First-principles data

| Formula | Case | Theory | Remark | Result |
|---|---|---|---|---|
| SiH(NMe2)3 adsorbed on bare Ti(0001) | 0.84 intact molecules per nm² | vdW-DF2 | the same calculation in r2SCAN+rVV10 missed its lab check; at best metastable, as a reacted form is lower in r2SCAN+rVV10 | ΔE_ads (negative means binding) -0.92 eV |
| TiI4 adsorbed on a free monolayer of MoS2 | coverage 0.72 per nm², intact | r2SCAN+rVV10 | not checked against measurements | ΔE_ads (negative means binding) -0.56 eV |
| AlH2(acac) adsorbed on Al-terminated RuAl(100) | acac: acetylacetonate | rev-vdW-DF2 | this method missed its lab check | binding energy to the surface (negative if bound) -2.93 eV; reaction energy to form it from solid aluminum and gaseous CH4, H2O and H2 1.30 eV |
| H* on a-HfO2, OH density 6.7 nm⁻² | 0.84 adsorbates per nm² | ωB97M-V//r2SCAN+rVV10 | not checked against measurements; one small patch, and a learned potential made the glass | ΔE_ads (negative means binding) -0.45 eV; ΔE_ads relative to ½ H2(g) 1.90 eV |
| Ni/Si-terminated NiSi(111) with adsorbed cyclo-CH(SiH3)CHCHCHCH | - | RPBE//rev-vdW-DF2 | the same calculation in rev-vdW-DF2 missed its lab check | binding energy to the surface (negative if bound) -0.54 eV; formation energy relative to SiH4(g), CH4(g) and H2(g) 6.14 eV |
| InCl3 adsorbed on Si0.5Ge0.5(100)-(2×1), with one H on each dimer atom | coverage 0.82 per nm², intact | ωB97M-V//r2SCAN+rVV10 | not checked against measurements; one random arrangement of the alloy; counts from the monomer, though the vapour can be largely dimers; at best metastable, as a reacted form is lower in r2SCAN+rVV10 | ΔE_ads (negative means binding) -0.85 eV |
| Ir(acac)3 adsorbed on Ir(111) precovered with 11.2 Al per nm² | 1.61 nm² cell, acac: acetylacetonate | RPBE//rev-vdW-DF2 | the same calculation in rev-vdW-DF2 missed its lab check on clean surfaces; the search may have missed a lower arrangement of the layer | binding energy to the surface (negative if bound) 0.40 eV |
| Mo(C6H6)2* on H-precovered Mo(110), 11.4 H nm⁻² | simulation cell of 1.75 nm² in the surface plane | optB88-vdW//rev-vdW-DF2 | the same calculation in rev-vdW-DF2 missed its lab check on clean surfaces | binding energy to the surface (negative if bound) -1.54 eV; weakening of adsorption relative to the clean surface (positive if weaker) 0.35 eV |
| BuSH adsorbed on bare Cu2O(111) | 0.81 intact molecules per nm² | ωB97M-V//r2SCAN+rVV10 | not checked against measurements | ΔE_ads (negative means binding) -1.89 eV |
| Si2H6 adsorbed on Si(100)-(2×1) with one OH and one H per dimer, all OH on the same side of the row | 0.85 intact molecules per nm² | r2SCAN+rVV10 | not checked against measurements; at best metastable, as a reacted form is lower in r2SCAN+rVV10 | ΔE_ads (negative means binding) -0.38 eV |
| InMe3 adsorbed on TiN(111), with a full layer of NH in the places of the next N | 1.08 intact molecules per nm² | RPA@PBEsol//r2SCAN+rVV10 | not checked against measurements; an idealized termination | ΔE_ads (negative means binding) -0.54 eV |
| Cu(acac)2 adsorbed on Al-terminated θ-CuAl2(001) precovered with 1.6 CH3CH(CH2)CH3 per nm² | 1.83 nm² cell, acac: acetylacetonate | r2SCAN+rVV10//rev-vdW-DF2 | the same calculation in rev-vdW-DF2 missed its lab check on clean surfaces; a bond is so stretched that an adsorbate may be little more than its pieces; the layer rearranges into a lower form than its reference; a pose with a barely broken bond is lower; an adsorbed state may be short-lived; it may split as it lands | binding energy to the surface (negative if bound) -4.63 eV |
| pyrrole adsorbed on amorphous SiO2 with 2.1 OSiMe3 and 2.1 OH per nm² | 0.69 intact molecules per nm² | HSE06-D3//r2SCAN+rVV10 | not checked against measurements; distant slab atoms move, so it may depend on the cell's size; one small patch, and a learned potential made the glass; the surface is metastable, as it has a lower form | ΔE_ads (negative means binding) -0.61 eV |
| AlCl2I* on Al/Rh-terminated RhAl(110) | - | r2SCAN+rVV10//rev-vdW-DF2 | the same calculation in rev-vdW-DF2 missed its lab check; a pose with a barely broken bond is lower; some starts fell apart, so it may be short-lived | binding energy to the surface (negative if bound) -2.66 eV; reaction energy to form it from solid aluminum and gaseous HCl, HI and H2 -5.68 eV |
| O2 adsorbed on diamond(100)-(2×1) with one H on each dimer atom | 0.99 intact molecules per nm² | ωB97M-V//r2SCAN+rVV10 | not checked against measurements | ΔE_ads (negative means binding) -0.11 eV |
| NH2 on the 0.25 ML hcp-O (2×2) precovered Ru(0001) surface | 0.99 intact molecules per nm² | r2SCAN+rVV10 | not checked against measurements | ΔE_ads (negative means binding) -3.06 eV |
| Ni(CO)4 adsorbed on Si-terminated NiSi2(111) | - | optB88-vdW//rev-vdW-DF2 | the same calculation in rev-vdW-DF2 missed its lab check | binding energy to the surface (negative if bound) -0.50 eV; reaction energy to form it from solid nickel and gaseous CH4, H2O and H2 7.27 eV |
| aniline adsorbed on bare cubic TaN(100), distorted | 0.65 intact molecules per nm² | rev-vdW-DF2 | the same calculation in r2SCAN+rVV10 missed its lab check; the thin slab distorts; the surface is metastable, as it has a lower form | ΔE_ads (negative means binding) -2.09 eV |
| Zr(NMe2)4 adsorbed on β-Si3N4(0001) with 6.0 NH2 and 6.0 NH per nm² | 0.67 intact molecules per nm² | HSE06-D3//r2SCAN+rVV10 | not checked against measurements | ΔE_ads (negative means binding) -0.98 eV |
| tBuOH adsorbed on fluorinated α-Al2O3(0001), with 15.3 bridging F per nm² | 0.73 intact molecules per nm² | HSE06-D3//r2SCAN+rVV10 | not checked against measurements | ΔE_ads (negative means binding) -0.37 eV |
| acetone adsorbed on bare anatase TiO2(101) | coverage 0.86 per nm², intact | rev-vdW-DF2//r2SCAN+rVV10 | - | ΔE_ads (negative means binding) -1.00 eV |
| CF2 adsorbed on the clean β-Ga2O3(010) surface | 0.73 intact molecules per nm² | rev-vdW-DF2//r2SCAN+rVV10 | not checked against measurements; the surface is metastable, as it has a lower form; at best metastable, as a reacted form is lower in r2SCAN+rVV10; a bond of the surface opens | ΔE_ads (negative means binding) -2.58 eV |
| C2H4 adsorbed on 4H-SiC(0001), with one OH on each top Si atom | coverage 1.02 per nm², intact | ωB97M-V//r2SCAN+rVV10 | not checked against measurements; an idealized termination | ΔE_ads (negative means binding) -0.23 eV |
| CO2/Ni(111) | - | optB88-vdW//rev-vdW-DF2 | the same calculation in rev-vdW-DF2 missed its lab check | binding energy to the surface (negative if bound) -0.21 eV; formation energy relative to H2O(g), CH4(g) and H2(g) 1.66 eV |